Relaxed structures from a DFT study of interstitial H near the interface of SiO2 on Si(110)

They can include metastable forms and reference structures, such as a clean host or a free molecule. Learned potentials proposed many of the starting structures, and made any amorphous part.

A periodic cell (H13O146Si304, net moment 1 μB), relaxed in HSE06:
463
Lattice="10.8886 11.5491 0 -10.8886 11.5491 0 -0.1241 0.8352 31.0585" pbc="T T T"
Si 1.483 4.075 0.526
Si 1.496 15.651 0.542
Si -9.39 11.858 0.602
Si 1.516 11.872 0.628
Si 2.851 6.022 0.704
Si -2.887 6.066 0.678
Si 1.456 7.901 0.697
Si -8.173 9.856 0.707
Si 2.74 9.877 0.736
Si -2.963 13.728 0.656
Si 2.848 17.589 0.693
Si -2.93 17.655 0.658
Si 1.414 19.444 0.654
Si -4.182 8.005 0.847
Si 6.72 8.094 0.818
Si -2.835 9.925 0.809
Si 8.052 10.048 0.76
Si -7.999 13.751 0.773
Si 2.899 13.778 0.771
Si -4.264 11.774 0.851
Si 6.615 11.869 0.89
Si -4.214 15.704 0.884
Si 6.706 15.69 0.924
Si 7.962 13.762 0.996
Si 0.013 15.675 2.443
Si 0.035 0.296 2.517
Si 0.051 4.127 2.477
Si -1.346 6.042 2.488
Si 0.016 11.852 2.501
Si -1.385 13.752 2.454
Si -1.372 17.605 2.464
Si -1.326 2.211 2.647
Si 0.006 7.968 2.57
Si -1.348 9.912 2.62
Si -0.006 19.519 2.55
Si -1.349 21.474 2.58
Si 4.075 6.055 2.712
Si -6.899 9.884 2.694
Si 3.996 9.892 2.724
Si 4.043 17.606 2.72
Si -5.511 7.994 2.757
Si 5.405 8.015 2.752
Si -5.549 11.803 2.777
Si 5.315 11.829 2.79
Si -6.845 13.759 2.794
Si 4.038 13.785 2.798
Si -5.501 15.675 2.801
Si 5.384 15.696 2.816
Si 1.314 4.143 4.5
Si -2.7 6.051 4.474
Si 8.182 9.911 4.531
Si -9.58 11.826 4.525
Si 1.294 11.836 4.513
Si -2.709 13.748 4.46
Si 1.275 15.688 4.48
Si -2.706 17.601 4.463
Si 1.287 19.529 4.539
Si 2.672 6.064 4.58
Si -4.064 7.976 4.588
Si 1.301 7.973 4.552
Si 6.828 7.982 4.594
Si -8.243 9.895 4.592
Si -2.708 9.904 4.556
Si 2.636 9.903 4.603
Si -4.073 11.822 4.584
Si 6.82 11.833 4.582
Si -8.248 13.758 4.631
Si 2.623 13.77 4.623
Si 8.194 13.755 4.573
Si -4.054 15.676 4.607
Si 6.836 15.681 4.621
Si 2.636 17.608 4.575
Si -0.031 4.135 6.442
Si -1.39 6.055 6.439
Si -1.392 13.749 6.423
Si -0.048 15.683 6.428
Si -1.397 17.608 6.43
Si -0.031 0.278 6.468
Si -1.378 2.204 6.507
Si 4.071 6.055 6.476
Si -5.46 7.972 6.488
Si -0.035 7.973 6.483
Si 5.432 7.983 6.493
Si -6.825 9.899 6.477
Si -1.384 9.901 6.491
Si 4.059 9.907 6.484
Si -5.461 11.828 6.486
Si -0.036 11.828 6.457
Si 5.426 11.832 6.482
Si -6.824 13.756 6.499
Si 4.057 13.759 6.49
Si -5.453 15.678 6.497
Si 5.428 15.682 6.501
Si 4.054 17.6 6.466
Si -0.043 19.529 6.474
Si -1.389 21.457 6.478
Si 1.336 15.678 8.35
Si 1.346 4.132 8.363
Si -2.756 6.053 8.365
Si 2.712 6.054 8.395
Si -4.116 7.975 8.417
Si 1.349 7.976 8.394
Si 6.774 7.982 8.422
Si -8.179 9.898 8.406
Si -2.756 9.899 8.4
Si 2.707 9.902 8.412
Si 8.131 9.905 8.393
Si -9.539 11.823 8.382
Si -4.112 11.825 8.406
Si 1.344 11.827 8.376
Si 6.773 11.83 8.409
Si -2.753 13.75 8.356
Si -8.185 13.753 8.408
Si 2.7 13.754 8.402
Si 8.135 13.753 8.408
Si -4.109 15.676 8.414
Si 6.775 15.678 8.42
Si -2.758 17.606 8.359
Si 2.701 17.601 8.387
Si 1.343 19.526 8.386
Si -1.379 2.2 10.309
Si -0.024 4.131 10.282
Si -1.383 6.056 10.277
Si 4.065 6.054 10.319
Si -5.468 7.975 10.345
Si -0.014 7.975 10.317
Si -6.828 9.897 10.338
Si -1.377 9.896 10.306
Si 4.058 9.9 10.345
Si -10.908 11.822 10.304
Si -5.472 11.823 10.324
Si -0.022 11.822 10.298
Si 5.414 11.825 10.326
Si -6.831 13.749 10.327
Si -1.382 13.748 10.273
Si 4.053 13.751 10.324
Si -5.471 15.675 10.33
Si -0.029 15.679 10.272
Si 5.413 15.677 10.331
Si -1.385 17.607 10.272
Si 4.057 17.603 10.312
Si -0.018 19.527 10.311
Si -1.379 21.449 10.302
Si 5.422 7.98 10.352
Si 1.336 4.133 12.206
Si -2.741 6.055 12.198
Si 2.702 6.054 12.232
Si -2.728 9.896 12.23
Si 8.159 9.898 12.227
Si -9.555 11.814 12.235
Si -4.096 11.811 12.228
Si 1.331 11.813 12.232
Si 6.79 11.812 12.231
Si -8.208 13.746 12.23
Si -2.746 13.744 12.195
Si 2.676 13.747 12.226
Si 8.142 13.745 12.218
Si -4.098 15.676 12.235
Si 1.329 15.682 12.199
Si 6.789 15.676 12.234
Si -2.743 17.606 12.196
Si 2.695 17.604 12.224
Si 1.336 19.528 12.248
Si -4.099 7.983 12.267
Si 1.339 7.976 12.255
Si 6.789 7.986 12.275
Si -8.188 9.899 12.264
Si 2.699 9.899 12.272
Si -1.364 2.191 14.11
Si -0.024 4.123 14.123
Si -1.384 6.059 14.111
Si 4.088 6.069 14.134
Si -5.465 11.82 14.141
Si 5.418 11.819 14.14
Si -6.814 13.731 14.117
Si -1.365 13.738 14.093
Si 4.07 13.73 14.112
Si -5.475 15.661 14.144
Si -0.028 15.673 14.118
Si 5.408 15.661 14.137
Si -1.387 17.61 14.109
Si 4.084 17.618 14.123
Si -5.469 7.993 14.198
Si -0.017 7.974 14.187
Si 5.422 7.994 14.212
Si -6.845 9.902 14.21
Si -1.387 9.887 14.164
Si 4.04 9.9 14.221
Si -0.022 11.813 14.159
Si -0.02 19.525 14.179
Si -1.389 21.439 14.161
Si -0.021 23.363 14.162
Si 1.467 4.105 15.946
Si 1.464 15.653 15.941
Si -2.814 6.05 15.968
Si 2.721 6.066 16.03
Si -2.807 9.9 16.045
Si 8.077 9.9 16.04
Si -4.1 11.848 16.049
Si 6.785 11.849 16.046
Si -2.674 13.744 16.024
Si 2.77 13.71 16.049
Si 8.208 13.745 16.033
Si -4.094 15.639 16.041
Si 6.789 15.64 16.03
Si -2.813 17.601 15.973
Si 2.716 17.615 16.016
Si -9.557 11.847 16.097
Si 1.326 11.844 16.097
Si -8.112 13.713 16.055
Si 1.302 19.515 16.14
Si -4.18 7.983 16.179
Si 1.301 7.963 16.153
Si 6.705 7.983 16.201
Si -8.217 9.895 16.155
Si 2.669 9.895 16.17
Si 0.173 4.19 17.84
Si -1.386 5.935 17.784
Si 0.183 15.74 17.844
Si -1.379 17.484 17.785
Si -1.253 2.33 17.929
Si -1.245 13.878 17.922
Si 4.035 17.522 17.949
Si -1.467 21.513 17.937
Si 4.04 5.967 17.966
Si -0.21 7.956 17.999
Si -1.469 9.96 17.95
Si -5.432 11.785 17.989
Si -0.044 11.818 18.034
Si 5.456 11.788 17.985
Si -6.757 13.726 17.993
Si 4.124 13.723 17.985
Si -5.417 15.649 17.994
Si 5.456 15.649 17.973
Si -0.208 19.511 17.985
Si -0.042 23.371 18.03
Si -5.603 7.928 18.143
Si -6.899 9.961 18.137
Si 5.276 7.931 18.176
Si 3.985 9.972 18.159
O -2.302 5.513 19.095
O -2.271 14.317 19.139
O -2.295 17.065 19.097
H -7.659 13.737 19.182
H 3.224 13.738 19.175
O 8.619 14.319 19.153
O 0.992 4.33 19.277
O 3.115 5.889 19.321
O -2.35 10.097 19.342
O 8.538 10.091 19.328
O -4.466 11.693 19.317
O 6.429 11.699 19.311
O 6.373 15.666 19.347
O 1.007 15.882 19.28
O 3.11 17.464 19.305
O -10.026 11.605 19.391
O 0.857 11.603 19.395
O -4.501 15.67 19.372
O -7.774 10.255 19.517
O 3.129 10.298 19.543
O -4.802 7.667 19.577
O 6.053 7.664 19.624
Si -2.939 4.147 19.688
Si -2.919 15.695 19.696
Si 1.906 5.3 20.201
Si -3.459 10.841 20.244
Si 7.437 10.844 20.231
Si 1.913 16.869 20.196
Si 0.295 7.903 20.282
Si -9.124 10.645 20.333
Si 0.28 19.459 20.268
Si 1.762 10.657 20.352
O 1.067 9.253 20.733
O 1.035 20.814 20.746
O 1.059 6.55 20.771
O 1.05 18.112 20.758
H -1.023 7.916 20.941
H -1.041 19.462 20.922
Si -4.777 8.175 21.105
Si 6.106 8.197 21.143
O -4.226 9.694 21.084
O 6.677 9.705 21.085
O -2.658 4.177 21.25
O -2.812 11.882 21.293
O 8.1 11.885 21.272
O -2.586 15.713 21.251
O 2.477 4.458 21.444
O 2.498 16.061 21.453
O -8.919 11.425 21.723
O 1.926 11.442 21.744
O -6.258 8.208 21.771
O 4.641 8.26 21.839
O -3.902 7.202 22.079
O -3.905 18.783 22.126
O 3.062 13.638 22.328
O -5.95 15.511 22.343
O 4.944 15.494 22.35
O -7.769 13.608 22.378
Si -7.539 15.203 22.511
Si 3.347 15.216 22.507
Si -2.183 4.596 22.711
Si -2.168 16.159 22.722
O -1.713 6.15 22.823
Si -3.194 12.373 22.785
Si 7.71 12.363 22.766
O -4.278 13.561 22.781
O 6.631 13.552 22.77
O -1.713 17.718 22.833
Si -8.792 12.489 22.928
Si 2.064 12.522 22.934
O -0.944 3.676 23.153
O -0.942 15.262 23.241
Si -2.794 7.274 23.277
Si -2.797 18.824 23.323
O 0.709 1.655 23.351
Si -6.442 8.319 23.376
Si 4.454 8.358 23.444
O -2.475 8.867 23.426
O 0.693 13.232 23.424
Si 6.081 14.939 23.373
Si -4.813 14.959 23.368
O 7.014 11.143 23.525
O 9.046 12.778 23.546
O -2.467 20.413 23.52
O -3.531 4.362 23.599
O -3.883 11.159 23.563
O -1.863 12.813 23.558
O -3.538 15.933 23.573
O -7.671 9.275 23.746
O 3.221 9.308 23.815
Si -0.667 2.267 23.898
O 2.928 4.026 24.038
O 4.089 6.882 24.021
O -5.066 8.905 24.012
Si -0.692 13.834 23.964
O 2.931 15.558 24.043
O 4.102 18.393 23.968
H 0.365 21.16 23.997
O 5.83 8.925 24.106
Si -3.666 9.705 24.181
Si 7.232 9.735 24.24
O -8.248 11.726 24.25
O 2.694 11.804 24.247
O 0.832 10.1 24.74
O -3.067 6.885 24.849
H 0.415 9.239 24.76
Si -8.491 10.209 24.784
Si 2.431 10.308 24.81
O -5.55 14.82 24.812
O 5.334 14.773 24.809
O 0.825 21.387 24.805
O -3.076 18.382 24.878
Si -7.001 15.332 25.328
Si 3.893 15.306 25.331
O -0.705 2.539 25.499
Si 3.566 6.683 25.544
Si 3.616 18.212 25.507
O -0.784 14.08 25.571
O 2.024 18.482 25.648
O 1.961 6.92 25.658
O -3.296 9.911 25.738
O 7.591 10.046 25.785
O -1.663 4.928 25.94
O -0.608 18.66 25.942
O -0.634 7.267 25.98
H 6.236 12.191 26.038
O 3.977 5.215 26.081
Si -2.067 6.484 26.06
O 4.018 16.747 26.061
Si -2.082 17.996 26.098
O -1.868 16.403 26.157
O -6.472 7.801 26.315
O -7.976 9.976 26.303
O 2.989 10.101 26.324
H -4.229 12.23 26.288
O -7.621 14.215 26.296
O 3.262 14.201 26.308
O 4.316 7.816 26.397
Si -1.431 3.477 26.596
Si 0.817 18.575 26.714
Si 0.777 7.04 26.751
Si -4.109 10.861 26.784
Si 6.676 10.992 26.756
Si -1.438 14.963 26.757
O -5.554 10.221 27.004
O 7.982 14.489 27.03
Si -6.775 9.2 27.064
Si 4.09 9.234 27.134
O 5.429 10.09 27.195
O -2.757 14.309 27.441
O -2.786 6.81 27.463
O -2.726 18.611 27.467
O -9.459 12.769 27.565
O 1.359 12.832 27.581
O 0.78 5.751 27.694
O 1.057 8.293 27.717
Si -8.246 13.809 27.715
Si 2.632 13.806 27.729
O 0.885 17.279 27.653
O 1.004 19.809 27.72
O -0.533 3.583 27.951
O -0.419 15.124 28.004
H -1.771 20.18 27.965
O 7.417 11.412 28.113
O -3.378 10.842 28.221
O 9.898 12.191 28.236
O 2.08 3.596 28.44
O -1.011 11.998 28.377
O -1.175 9.398 28.524
Si 7.352 14.735 28.51
O 2.164 15.159 28.484
O -1.307 20.855 28.47
Si 0.7 4.424 28.588
O -6.96 8.733 28.604
O -7.143 13.067 28.636
Si 0.793 16.002 28.602
O 3.789 8.815 28.672
Si -10.356 12.093 28.723
O 3.696 13.017 28.666
O 5.763 14.507 28.661
O -3.516 16.491 28.662
Si 0.551 12.103 28.771
Si -3.435 14.897 28.79
Si -3.49 18.077 28.802
Si 0.245 20.676 28.846
O -3.283 4.719 28.932
Si -3.426 6.335 28.862
O -4.964 6.867 28.928
Si 0.388 9.167 28.882
O 1.133 10.602 28.947
Si -1.941 10.775 28.898
O -4.956 14.397 28.889
O -4.995 18.664 28.877
O 0.974 22.113 28.906
Si 8.522 12.078 29.054
O 8.076 13.609 29.435
Si -6.077 7.834 29.628
Si 4.745 7.957 29.661
Si -6.094 13.63 29.719
Si 4.77 13.703 29.66
O -2.568 6.903 30.124
O -2.589 14.5 30.123
O 0.562 16.411 30.149
O -2.608 18.486 30.104
O 0.51 4.799 30.152
O -10.216 12.839 30.163
O 0.686 12.864 30.194
O 0.497 8.505 30.345
O 0.406 20.059 30.336
O 8.734 11.23 30.413
O 3.785 6.953 30.49
O -2.054 10.861 30.499
O 5.589 12.633 30.549
O 3.78 18.472 30.477
O -5.294 8.872 30.585
O 5.512 8.988 30.633
H -7.347 10.68 30.627
O -5.388 12.464 30.584
H 3.577 10.724 30.668
O -6.904 14.615 30.71
O 3.967 14.665 30.679
H 5.679 16.483 30.812
H -5.275 16.581 30.793

A periodic cell (H13O146Si304, charge -1), relaxed in HSE06:
463
Lattice="10.8886 11.5491 0 -10.8886 11.5491 0 -0.1241 0.8352 31.0585" pbc="T T T"
Si 1.527 15.644 0.549
Si 1.49 4.071 0.581
Si 1.515 11.86 0.646
Si -2.95 13.773 0.644
Si 2.81 6.024 0.722
Si -2.932 6.085 0.661
Si 1.425 7.902 0.701
Si -8.151 9.865 0.746
Si 2.732 9.858 0.734
Si -9.366 11.861 0.662
Si 7.922 13.7 0.655
Si -2.862 17.561 0.686
Si 2.866 17.597 0.687
Si 1.44 19.451 0.681
Si 6.702 7.959 0.771
Si -2.835 9.948 0.817
Si 8.042 9.89 0.755
Si 6.627 11.743 0.843
Si -4.234 11.812 0.83
Si 2.912 13.75 0.796
Si -7.983 13.752 0.825
Si -4.2 8.043 0.876
Si -4.237 15.697 0.932
Si 6.676 15.68 0.874
Si -0.008 0.277 2.505
Si -1.398 2.185 2.463
Si 0.001 4.103 2.463
Si -1.376 6.041 2.472
Si 0.01 11.853 2.51
Si -1.378 13.763 2.451
Si 0.037 15.672 2.458
Si -1.365 17.587 2.52
Si -0.023 7.967 2.568
Si -1.356 9.918 2.63
Si -0.006 19.505 2.562
Si -1.375 21.435 2.595
Si 4.073 6.048 2.711
Si 5.436 7.974 2.744
Si -6.879 9.888 2.722
Si 4.022 9.854 2.704
Si 4.071 17.589 2.709
Si -5.505 7.991 2.793
Si -5.527 11.806 2.765
Si 5.35 11.786 2.777
Si 4.066 13.748 2.808
Si -6.834 13.75 2.835
Si -5.511 15.668 2.841
Si 5.401 15.668 2.803
Si 1.286 4.125 4.482
Si -2.704 6.041 4.473
Si 1.294 7.964 4.539
Si -9.61 11.817 4.516
Si 1.304 11.821 4.511
Si -2.7 13.749 4.46
Si 8.175 13.734 4.468
Si 1.298 15.671 4.485
Si -2.695 17.588 4.503
Si 1.304 19.517 4.536
Si 2.652 6.047 4.561
Si -4.058 7.971 4.612
Si 6.828 7.961 4.607
Si -8.248 9.898 4.598
Si -2.71 9.904 4.566
Si 2.648 9.885 4.581
Si 8.182 9.887 4.552
Si -4.067 11.825 4.583
Si 6.819 11.806 4.587
Si -8.271 13.742 4.638
Si 2.642 13.749 4.629
Si -4.052 15.67 4.63
Si 6.837 15.668 4.614
Si 2.656 17.593 4.566
Si -1.389 2.191 6.425
Si -0.04 4.123 6.43
Si -1.39 6.048 6.434
Si -1.383 13.741 6.422
Si -0.033 15.671 6.432
Si -0.04 0.266 6.463
Si 4.054 6.04 6.463
Si -5.464 7.97 6.498
Si -0.035 7.968 6.477
Si 5.423 7.964 6.493
Si -6.829 9.899 6.481
Si -1.381 9.896 6.494
Si 4.055 9.891 6.476
Si -5.464 11.827 6.481
Si -0.027 11.819 6.456
Si 5.424 11.816 6.484
Si -6.838 13.748 6.502
Si 4.062 13.745 6.498
Si -5.462 15.668 6.506
Si 5.43 15.669 6.497
Si -1.384 17.594 6.454
Si 4.06 17.592 6.463
Si -0.029 19.514 6.475
Si -1.384 21.438 6.488
Si 1.337 4.121 8.355
Si -2.757 6.049 8.36
Si 2.704 6.043 8.386
Si -4.117 7.972 8.423
Si 1.346 7.968 8.389
Si 6.768 7.967 8.42
Si -8.181 9.895 8.409
Si -2.757 9.896 8.4
Si 2.706 9.893 8.406
Si 8.13 9.889 8.396
Si -9.545 11.819 8.378
Si -4.114 11.823 8.402
Si 1.347 11.819 8.377
Si 6.775 11.817 8.402
Si -8.19 13.746 8.413
Si -2.75 13.745 8.351
Si 2.704 13.745 8.408
Si 8.134 13.743 8.353
Si -4.112 15.668 8.419
Si 1.342 15.669 8.355
Si 6.778 15.669 8.412
Si -2.757 17.596 8.372
Si 2.706 17.593 8.386
Si 1.349 19.519 8.388
Si -1.385 2.193 10.27
Si -0.03 4.124 10.274
Si 4.059 6.046 10.311
Si -1.386 6.052 10.274
Si -5.468 7.972 10.35
Si -0.017 7.971 10.312
Si 5.419 7.97 10.348
Si -6.829 9.895 10.34
Si -1.379 9.893 10.306
Si 4.058 9.892 10.338
Si -10.914 11.816 10.297
Si -5.472 11.82 10.322
Si -0.022 11.817 10.297
Si 5.417 11.817 10.322
Si -6.834 13.744 10.33
Si -1.383 13.743 10.269
Si 4.058 13.743 10.327
Si -5.472 15.669 10.333
Si -0.027 15.673 10.275
Si 5.417 15.67 10.327
Si -1.385 17.6 10.281
Si 4.061 17.597 10.311
Si -0.016 19.519 10.312
Si -1.38 21.439 10.303
Si 1.33 4.129 12.199
Si 2.697 6.049 12.223
Si -2.743 6.052 12.197
Si 1.336 7.973 12.249
Si -2.729 9.893 12.229
Si 8.159 9.892 12.228
Si -9.559 11.81 12.229
Si -4.098 11.808 12.227
Si 1.331 11.81 12.229
Si 6.79 11.806 12.226
Si -8.212 13.743 12.23
Si -2.747 13.741 12.189
Si 2.678 13.743 12.228
Si 8.141 13.74 12.191
Si -4.099 15.672 12.237
Si 1.331 15.678 12.2
Si 6.789 15.673 12.233
Si -2.742 17.601 12.203
Si 2.698 17.599 12.223
Si 1.337 19.523 12.249
Si -4.101 7.981 12.272
Si 6.787 7.98 12.271
Si -8.19 9.896 12.266
Si 2.699 9.895 12.266
Si -1.366 2.188 14.087
Si -0.027 4.122 14.117
Si -1.387 6.059 14.111
Si 4.084 6.066 14.124
Si -5.469 11.818 14.138
Si 5.419 11.817 14.137
Si -6.818 13.729 14.116
Si -1.364 13.738 14.084
Si 4.071 13.729 14.114
Si -5.479 15.659 14.144
Si -0.026 15.671 14.118
Si 5.409 15.66 14.14
Si -1.387 17.608 14.116
Si 4.083 17.616 14.125
Si -5.471 7.992 14.203
Si -0.017 7.973 14.183
Si 5.418 7.992 14.202
Si -6.849 9.9 14.214
Si -1.388 9.886 14.162
Si 4.038 9.899 14.215
Si -0.022 11.812 14.155
Si -0.018 19.522 14.182
Si -1.389 21.435 14.162
Si -0.023 23.361 14.154
Si 1.465 4.103 15.94
Si 1.464 15.653 15.943
Si -2.817 6.052 15.97
Si 2.719 6.064 16.019
Si -2.812 9.9 16.04
Si 8.075 9.9 16.04
Si 6.785 11.85 16.042
Si -4.1 11.85 16.042
Si -2.676 13.746 16.009
Si 8.209 13.745 16.013
Si -4.099 15.639 16.042
Si 6.789 15.64 16.036
Si -2.818 17.601 15.975
Si 2.717 17.614 16.02
Si 1.302 7.964 16.147
Si -9.56 11.846 16.089
Si 1.328 11.845 16.092
Si -8.114 13.712 16.055
Si 2.774 13.712 16.053
Si 1.299 19.513 16.147
Si -4.187 7.984 16.187
Si 6.7 7.985 16.187
Si -8.22 9.895 16.163
Si 2.669 9.896 16.166
Si 0.174 4.193 17.835
Si -1.387 5.937 17.784
Si 0.177 15.741 17.841
Si -1.387 17.483 17.789
Si -1.251 2.33 17.907
Si -1.47 9.962 17.94
Si -1.25 13.877 17.905
Si -1.473 21.512 17.94
Si 4.036 5.975 17.955
Si -0.212 7.96 17.991
Si -5.428 11.79 17.983
Si -0.046 11.821 18.023
Si 5.46 11.792 17.985
Si -6.758 13.727 17.993
Si 4.129 13.728 17.991
Si -5.421 15.653 17.998
Si 5.465 15.653 17.99
Si 4.035 17.523 17.957
Si -0.215 19.509 17.99
Si -0.047 23.37 18.017
Si -6.902 9.975 18.148
Si -5.611 7.934 18.158
Si 5.274 7.938 18.157
Si 3.982 9.98 18.157
O -2.297 5.51 19.097
O -2.296 14.304 19.105
O 8.605 14.312 19.119
O -2.296 17.054 19.101
H -7.66 13.733 19.182
H 3.228 13.738 19.18
O 0.991 4.339 19.272
O 3.099 5.914 19.3
O -2.35 10.094 19.331
O 8.54 10.1 19.332
O -4.462 11.692 19.311
O 6.434 11.705 19.307
O 0.997 15.884 19.278
O 3.105 17.457 19.307
O -10.031 11.613 19.375
O 0.853 11.615 19.385
O -4.507 15.674 19.376
O 6.381 15.673 19.366
O -7.761 10.306 19.528
O 3.124 10.314 19.538
O -4.814 7.664 19.591
O 6.072 7.668 19.586
Si -2.925 4.138 19.69
Si -2.922 15.681 19.693
Si 1.9 5.32 20.192
Si -3.455 10.841 20.238
Si 7.434 10.847 20.237
Si 1.902 16.869 20.198
Si 0.286 7.922 20.276
Si -9.128 10.669 20.335
Si 1.757 10.675 20.349
Si 0.284 19.471 20.273
O 1.062 9.27 20.724
O 1.063 20.817 20.717
O 1.045 6.566 20.759
O 1.046 18.117 20.755
H -1.033 7.939 20.931
H -1.035 19.492 20.927
Si -4.778 8.179 21.119
Si 6.108 8.184 21.115
O -4.219 9.694 21.079
O 6.659 9.703 21.069
O -2.588 4.137 21.242
O -2.562 15.66 21.239
O -2.801 11.883 21.281
O 8.088 11.889 21.282
O 2.481 4.497 21.437
O 2.48 16.057 21.453
O -8.963 11.464 21.718
O 1.913 11.468 21.735
O -6.254 8.222 21.791
O 4.631 8.224 21.786
O -3.903 7.207 22.092
O -3.899 18.76 22.075
O -5.953 15.501 22.316
O 4.929 15.499 22.336
O -7.824 13.641 22.353
O 3.05 13.648 22.364
Si -7.546 15.224 22.501
Si 3.334 15.228 22.517
Si -2.172 4.597 22.712
Si -2.157 16.147 22.706
O -1.709 6.155 22.796
Si -3.189 12.375 22.772
Si 7.696 12.369 22.777
O -4.278 13.557 22.757
O 6.612 13.557 22.767
O -1.7 17.706 22.755
Si -8.831 12.521 22.932
Si 2.05 12.524 22.953
O -0.949 3.704 23.238
Si -2.788 7.266 23.286
Si -4.812 14.958 23.344
O -0.94 15.256 23.251
Si -2.774 18.816 23.266
O 0.687 1.682 23.418
Si -6.435 8.339 23.397
Si 4.446 8.338 23.393
O -2.471 8.858 23.448
Si 6.07 14.951 23.36
O -2.471 20.415 23.425
O 7.003 11.148 23.532
O -3.878 11.155 23.541
O -1.863 12.81 23.549
O 0.686 13.231 23.458
O -3.541 15.935 23.54
O -3.546 4.382 23.56
O 9.02 12.808 23.562
O -7.671 9.287 23.758
O 3.219 9.297 23.759
Si -0.697 2.28 23.968
O 2.938 4.053 24.027
O 4.089 6.87 23.988
O -5.057 8.918 24.033
O 5.828 8.909 24.024
Si -0.706 13.834 23.992
O 2.937 15.604 24.048
O 4.125 18.419 24.004
Si -3.655 9.715 24.191
Si 7.231 9.706 24.182
O -8.224 11.766 24.23
O 2.681 11.777 24.244
O 0.796 21.599 24.622
H 0.404 9.2 24.713
O 0.817 10.062 24.66
O -3.042 6.841 24.848
Si -8.499 10.257 24.755
Si 2.415 10.268 24.776
O -5.548 14.812 24.785
O 5.337 14.805 24.804
O -3.022 18.388 24.814
H 0.362 20.756 24.762
Si -6.985 15.349 25.314
Si 3.9 15.342 25.334
Si 3.616 6.696 25.533
Si 3.629 18.243 25.541
O -0.781 2.529 25.572
O -0.828 14.064 25.592
O 2.013 6.945 25.674
O -3.282 9.948 25.741
O 7.595 9.949 25.73
O 2.033 18.496 25.657
O -0.588 7.147 25.934
O -0.556 18.711 25.889
O -1.814 4.876 26.138
O 4.016 5.226 26.065
Si -2.067 6.47 26.093
O -1.76 16.449 26.082
O 4.035 16.774 26.081
Si -2.054 18.042 26.084
H 6.566 12.235 26.206
O 4.395 7.84 26.341
O -7.995 10.017 26.279
O 2.934 10.03 26.293
H -4.195 12.278 26.285
O -7.628 14.24 26.274
O 3.259 14.233 26.297
O -6.493 7.84 26.37
Si 0.814 7.04 26.749
Si 0.822 18.586 26.725
Si -1.414 3.435 26.756
Si -4.1 10.905 26.779
Si 6.773 10.899 26.769
Si -1.444 15.02 26.759
O -5.558 10.277 26.959
Si 4.104 9.239 27.096
Si -6.79 9.273 27.061
O 5.362 10.214 27.07
O -2.747 7.029 27.444
O 8.147 14.353 27.444
O -2.698 18.645 27.395
O -2.78 14.452 27.47
O -9.441 12.859 27.615
O 1.39 12.853 27.606
O 0.863 5.791 27.738
O 1.008 8.33 27.682
Si 2.659 13.838 27.733
Si -8.188 13.863 27.728
O 0.898 17.328 27.704
O 1.046 19.863 27.679
O -0.378 3.586 27.988
O -0.378 15.138 27.977
O -3.384 10.872 28.223
O 7.562 11.018 28.164
O -1.006 12.033 28.386
O 9.944 12.06 28.385
O 2.206 3.663 28.478
O -1.188 9.435 28.531
O 2.194 15.19 28.489
O -1.136 21.032 28.474
Si 0.814 4.463 28.627
O 3.824 8.81 28.627
O -7.003 8.896 28.623
O -7.054 13.123 28.605
O 3.762 13.055 28.62
Si 0.806 16.016 28.611
O -3.5 4.953 28.737
O -3.432 16.708 28.66
Si -3.465 6.548 28.803
Si -10.274 12.125 28.781
Si 0.558 12.126 28.779
Si 7.467 14.906 28.806
Si -3.428 15.15 28.806
Si 0.405 20.748 28.849
O -4.973 7.135 28.883
Si 0.374 9.188 28.874
O 1.127 10.618 28.948
Si -1.946 10.816 28.903
Si 8.976 10.843 28.867
O 5.946 14.397 28.898
O -4.948 14.596 28.943
Si -3.415 18.419 28.879
O 1.186 22.167 28.939
O -5.123 18.448 28.954
H -3.404 19.919 29.183
Si 4.685 7.854 29.638
Si -6.122 7.992 29.642
Si 4.806 13.613 29.714
Si -6.039 13.721 29.711
O -2.597 6.981 30.114
O 8.314 14.476 30.13
O -2.585 14.626 30.125
O 0.566 4.816 30.184
O -10.144 12.877 30.211
O 0.698 12.873 30.209
O 0.592 16.39 30.168
O 0.492 8.51 30.332
O -2.382 18.21 30.253
O 0.509 20.078 30.314
O 3.594 6.929 30.416
O 3.761 18.555 30.442
O -2.058 10.886 30.506
O 8.847 10.911 30.472
O -5.319 12.531 30.538
H 3.533 10.692 30.639
O 5.508 12.443 30.573
O 5.366 8.854 30.72
O -5.372 8.987 30.664
H -7.323 10.723 30.67
O -6.915 14.603 30.747
O 3.997 14.583 30.723
H -5.3 16.602 30.846
H 5.587 16.575 30.807
